According to PBE+D3(BJ), a 2D sheet of ZrSnSe4 (C2/m) (1-layer-thick film) has a formation enthalpy of -0.69 eV/atom.
At the PET-MAD-S 1.6 (machine-learned potential) level, In3P2Sb (C2221) shows a formation enthalpy of -0.29 eV/atom.
At the LDA level, ordered In0.375Ga0.375Al0.25N (Cm) (remark: doubtful: it includes the strain energy of another functional's geometry) shows a formation enthalpy of -0.73 eV/atom.
According to SevenNet-l3i5 (machine-learned potential), ordered Hg0.125Zn0.875Se (Pm) has a formation enthalpy of -0.63 eV/atom.